{"formula": "Sc2IrInO8", "sg": "No. 65", "case": "neutral iridium-on-scandium antisite, cell size N_atoms = 24", "xc": "r²SCAN", "near-Fermi-level density of states (DOS, window half-width ≈ 0.4 eV) [states/eV per atom]": 0.476}
{"formula": "Ni3Cu", "sg": "No. 123", "case": "(110) slab, 8.7 Å slab", "xc": "r²SCAN", "magnetization M [μB per atom]": 0.53}
{"formula": "MoNiCu2", "sg": "No. 99", "case": "(110) slab, 3.7 Å slab", "xc": "r²SCAN", "⟨dNN⟩ [angstrom]": 2.415, "film thickness measured between the outermost atomic centers [angstrom]": 1.810, "minimum interatomic distance [angstrom]": 2.392}
{"formula": "SrMg5In2", "sg": "No. 71", "case": "indium-site germanium, 1 out of 6", "xc": "optB86b-vdW", "near-Fermi-level density of states (DOS, window half-width ≈ 0.4 eV) [states/eV per atom]": 0.380}